DFT results

Q: What does DFT-PBEsol give for La2MgY (P4mm, tetragonal)?
A: The electronic DOS in a window of about ±0.2 eV centered on the Fermi energy is 1.253 states/eV per atom, the average Fermi velocity is 2.853 10⁵ m/s, the Voigt–Reuss–Hill shear modulus is 21.27 GPa, the aggregate Young's modulus Y (VRH) is 52.63 GPa, the stiffness matrix element C11 is 60.84 GPa and the stiffness matrix element C12 is 10.67 GPa.